Computed values

Task: estimate the WC result for Be₂S₃SeZn₂ (Pm).
Answer: mean electron mass 0.26 electron masses

Q: What does r²SCAN give for N₇Sc₄Y₃ (Immm) (remark: doubtful)?
A: The mean electron mass is 0.22 electron masses.

Task: estimate the PBEsol result for Mg3Ga2O6 (R3m).
Answer: mean electron mass 0.28 electron masses

Task: estimate the r²SCAN result for InGa3BNP4 (Cm).
Answer: mean electron mass 0.38 electron masses

Task: estimate the r²SCAN+rVV10 result for Ra4TeSeF4 (Cmmm).
Answer: mean electron mass 0.72 electron masses

Q: What does optB88-vdW give for K2TiO3 (Imm2) (remark: doubtful)?
A: The mean electron mass is 2.92 electron masses.

Task: estimate the r²SCAN result for TiSi3C4 (P-4m2) (remark: doubtful).
Answer: mean electron mass 0.38 electron masses

Task: estimate the PBEsol result for Hg₃Pb₃SeTe₅ (Pmm2).
Answer: mean electron mass 0.26 electron masses

Task: estimate the optB88-vdW result for CaS₆Sr (P-4).
Answer: mean electron mass 0.60 electron masses

Q: What does PBEsol give for Ba₂I₆KTl (R3) (remark: doubtful)?
A: The mean electron mass is 1.23 electron masses.

Q: What does r²SCAN+D3(BJ)-ATM give for F₂K₃Rb₃Te₂ (Fmmm)?
A: The mean electron mass is 0.29 electron masses.

Q: What does r²SCAN give for AcLu₃O₄Se₂ (Cm)?
A: The mean electron mass is 0.49 electron masses.

Q: What does r²SCAN give for Br₄HfI₂Rb₂ (C2/m) (remark: doubtful)?
A: The mean electron mass is 1.53 electron masses.

Task: estimate the TASK result for N₄WZn₃ (I-42m) (remark: doubtful).
Answer: mean electron mass 0.69 electron masses

Task: estimate the r²SCAN result for Al₂GaIn₃Sb₆ (Pmm2).
Answer: mean electron mass 0.04 electron masses

Task: estimate the PBEsol result for Y4In2O9 (Cm).
Answer: mean electron mass 0.36 electron masses

Q: What does PBEsol give for Be₈O₇Se (P3m1)?
A: The mean electron mass is 0.60 electron masses.

Task: estimate the TASK result for Mg2PbSiP4 (I-4).
Answer: mean electron mass 0.37 electron masses

Q: What does HSE06+D3(BJ) give for AsClSe (P2₁/m)?
A: The mean electron mass is 0.49 electron masses.

Q: What does r²SCAN give for Cd3BeS3Te (R3m)?
A: The mean electron mass is 0.19 electron masses.

Task: estimate the LAK result for GaLiPtZr (F-43m).
Answer: mean electron mass 1.70 electron masses

Task: estimate the LDA result for AlIrTiZn (F-43m) (remark: doubtful: the gap is so narrow that the bands may be inverted).
Answer: mean electron mass 1.21 electron masses

Task: estimate the PBEsol result for SrSnO2 (Pmmn) (remark: doubtful).
Answer: mean electron mass 0.70 electron masses

Task: estimate the r²SCAN result for Ge4S3Te (C2/m) (remark: doubtful: the gap is so narrow that the bands may be inverted).
Answer: mean electron mass 0.09 electron masses

Task: estimate the PBEsol result for BeCd₂Se₄Zn (R3m).
Answer: mean electron mass 0.09 electron masses

Task: estimate the SCAN result for Mg₃STe₃Zn (Pmm2).
Answer: mean electron mass 0.21 electron masses

Q: What does rSCAN give for CdHg₃S₅Sn (R3m)?
A: The mean electron mass is 0.13 electron masses.

Q: What does PBEsol give for Ag₂At₆CuLi₃ (P31m)?
A: The mean electron mass is 0.12 electron masses.

Task: estimate the PBEsol result for BeCd₃STe₃ (P3m1).
Answer: mean electron mass 0.10 electron masses

Q: What does TASK give for HfHgSe₂ (P3m1)?
A: The mean electron mass is 0.48 electron masses.

Q: What does HSE06 give for CsSSbTe (R3m)?
A: The mean electron mass is 0.18 electron masses.

Q: What does LDA give for sodium tin bromide (Cmc2₁)?
A: The mean electron mass is 0.55 electron masses.